DFT results

B27-TiB by optB88-vdW -> D(E) averaged from about 0.2 eV below to about 0.2 eV above E_F 0.501 states/eV per atom